Bi3 Mg8 Rh2 [Cmmm, No. 65] | r2SCAN | volume-normalized absorption cross section of a small nanosphere in water (400–700 nm): 17 μm²/μm³ | volume-normalized absorption cross section of a small nanosphere in water (700–1350 nm): 5.2 μm²/μm³